Task: estimate the ωB97X-D3(BJ) result for the gas-phase insertion pathway from B(CH<sub>3</sub>)<sub>3</sub> + GeH<sub>2</sub> to CH<sub>3</sub>B(CH<sub>3</sub>)GeH<sub>2</sub>CH<sub>3</sub>.
Answer: d(B–C) of the broken bond in the product 3.38 Å, residual B···C Mayer bond order in the product after cleavage of that bond 0.00, B–Ge internuclear separation for the product's new bond 2.07 Å, Mayer bond index for the B-Ge bond formed in the product 0.99, Ge–C internuclear separation for the product's new bond 1.96 Å and Mayer bond index for the Ge-C bond formed in the product 1.07

Task: estimate the ωB97X-D3(BJ) result for the reactant complex (RC) of the protolysis B(CH<sub>3</sub>)<sub>3</sub>(g) + CH<sub>3</sub>CH<sub>2</sub>OH(g) → B(CH<sub>3</sub>)<sub>2</sub>(OCH<sub>2</sub>CH<sub>3</sub>)(g) + CH<sub>4</sub>(g) (singlet).
Answer: B-C bond length (bond that breaks during the reaction) 1.61 Å, bond order (Mayer) of the B–C bond broken on going from reactants to products 1.16, H-O bond length (bond that breaks during the reaction) 0.97 Å, bond order (Mayer) of the H–O bond broken on going from reactants to products 0.94, r_B–O (bond formed during the reaction) 1.82 Å and Mayer bond order of the new B–O bond made by the reaction 0.43